Computed values

| compound | space group | system | functional | remark | result |
|---|---|---|---|---|---|
| B1 magnesium monoxide | - | Li dopant on a Mg site paired with a Sc dopant on a Mg site, charge +1, spin 1/2, about Cs symmetry, nucleus: O with 1 Sc at 2.06 Å, 4 Mg at 2.09 to 2.14 Å and 1 Li at 2.22 Å, 3.01 Å from the atom with the most spin, mean of 2 alike | r2SCAN on HSE06 geometries | HSE06, which gave the structure, may spread the hole too far | quadrupole coupling eQVzz/h of ¹⁷O -0.80 MHz; net spin on the atom (in its Voronoi cell) 0.019 electrons |
| argutite (germanium(IV) oxide) | - | Cr dopant on a Ge site, charge -1, spin 3/2, about D2h symmetry, nucleus: O with 2 Ge at 1.84 to 1.86 Å and 1 Cr at 1.94 Å, 1.94 Å from the atom with the most spin, mean of 4 alike | r2SCAN on HSE06 geometries | - | quadrupole coupling eQVzz/h of ¹⁷O 6.80 MHz; net spin on the atom (in its Voronoi cell) 0.031 electrons |
| indium gallium zinc oxide | P2/m, no. 10 | Mg dopant on a Zn site paired with a W dopant on an In site, Ga and Zn ordered in rows, charge +2, spin 1/2, on the In site with 6 O at a mean 2.19 Å, about C1 symmetry, nucleus: O with 1 W at 2.01 Å, 1 Zn at 2.06 Å and 2 In at 2.22 to 2.24 Å, 2.01 Å from the atom with the most spin, the lower in isotropic coupling's size of 2 such | r2SCAN on HSE06 geometries | sensitive to the k-mesh | quadrupole coupling eQVzz/h of ¹⁷O -0.84 MHz; net spin on the atom (in its Voronoi cell) 0.041 electrons |
| m-hafnium(IV) oxide | - | Ca dopant on a Hf site paired with a Sn dopant on a Hf site, charge -1, spin 1/2, about C1 symmetry, nucleus: O with 1 Sn at 2.00 Å, 1 Hf at 2.09 Å, 1 O at 2.16 Å and 1 Ca at 2.44 Å, with the most spin | PBEsol on HSE06 geometries | this charge is never the stable one; the sign means little, as η is near 1 | quadrupole coupling eQVzz/h of ¹⁷O 6.66 MHz |
| α-aluminum(III) oxide | - | Os dopant on an Al site, charge +1, spin 1, about C1 symmetry, nucleus: O with 3 Al at 1.88 to 2.07 Å and 1 Os at 2.00 Å, 2.0 Å from the atom with the most spin | r2SCAN on HSE06 geometries | not fully relaxed | quadrupole coupling eQVzz/h of ¹⁷O -3.12 MHz; net spin on the atom (in its Voronoi cell) 0.055 electrons |
| monoclinic zirconium(IV) oxide | P21/c, no. 14 | Ca dopant on a Zr site, charge -1, spin 1/2, about C1 symmetry, nucleus: O with 3 Zr at 2.05 to 2.22 Å, 2.68 Å from the atom with the most spin | r2SCAN on HSE06 geometries | this charge is never the stable one | quadrupole coupling eQVzz/h of ¹⁷O -1.68 MHz; net spin on the atom (in its Voronoi cell) 0.075 electrons |
| ordered Hf0.5Zr0.5O2 | Pc, no. 7 | Cr dopant on a Hf site, polar orthorhombic phase, Hf and Zr in alternate (001) planes, charge -2, spin 2, about C1 symmetry, nucleus: O with 2 Zr at 2.06 to 2.18 Å and 1 Hf at 2.11 Å, 2.5 Å from the atom with the most spin | r2SCAN on HSE06 geometries | the sign means little, as η is near 1 | quadrupole coupling eQVzz/h of ¹⁷O 1.40 MHz |
| hexagonal lanthanum sesquioxide | - | Ge dopant on a La site paired with an Y dopant on a La site, charge 0, spin 1/2, about Cs symmetry, nucleus: O with 1 Ge at 1.92 Å, 2 La at 2.47 Å and 1 Y at 2.51 Å, 1.92 Å from the atom with the most spin | r2SCAN on HSE06 geometries | this charge is never the stable one | quadrupole coupling eQVzz/h of ¹⁷O -4.53 MHz; net spin on the atom (in its Voronoi cell) 0.139 electrons |
| alpha-quartz silicon(IV) oxide | - | Ge dopant on a Si site paired with a Sn dopant on a Si site, charge -1, spin 1/2, about C1 symmetry, nucleus: O with 1 Ge at 1.71 Å and 1 Sn at 2.08 Å, 2.08 Å from the atom with the most spin | PBEsol on HSE06 geometries | a lower, rearranged state exists; the sign means little, as η is near 1 | quadrupole coupling eQVzz/h of ¹⁷O 5.68 MHz |
| beta-Ga2O3 | C2/m | Be on Ga's site, charge 0, spin 1/2, on the Ga site with 4 O at a mean 1.84 Å, about Cs symmetry, nucleus: O with 1 Be at 1.60 Å and 2 Ga at 1.83 to 1.94 Å, 2.69 Å from the atom with the most spin, mean of 2 alike | r2SCAN on HSE06 geometries | - | quadrupole coupling eQVzz/h of ¹⁷O 5.13 MHz; net spin on the atom (in its Voronoi cell) 0.039 electrons |
| zircon-type ZrSiO4 | - | O-site vacancy, charge +1, spin 1/2, about Cs symmetry, nucleus: O with 1 Si at 1.63 Å and 2 Zr at 2.16 to 2.23 Å, 3.51 Å from the atom with the most spin, mean of 2 alike | r2SCAN on HSE06 geometries | this charge is never the stable one | quadrupole coupling eQVzz/h of ¹⁷O -2.27 MHz; net spin on the atom (in its Voronoi cell) 0.025 electrons |
| B4 zinc monoxide | - | Cu dopant on a Zn site paired with a S dopant on an O site, charge +1, spin 1, about Cs symmetry, nucleus: O with 1 Cu at 1.90 Å and 3 Zn at 2.02 to 2.03 Å, 1.9 Å from the atom with the most spin | r2SCAN on HSE06 geometries | another electronic state than HSE06's | quadrupole coupling eQVzz/h of ¹⁷O -3.71 MHz; net spin on the atom (in its Voronoi cell) 0.214 electrons |
| tetragonal strontium titanium trioxide | I4/mcm, no. 140 | Re dopant on a Ti site, charge 0, spin 3/2, about C4h symmetry, nucleus: O with 2 Ti at 1.93 to 1.98 Å and 3 Sr at 2.75 to 2.76 Å, 4.38 Å from the atom with the most spin, mean of 24 alike | r2SCAN on HSE06 geometries | some of the distortion may be the host's own | quadrupole coupling eQVzz/h of ¹⁷O -0.89 MHz; net spin on the atom (in its Voronoi cell) 0.003 electrons |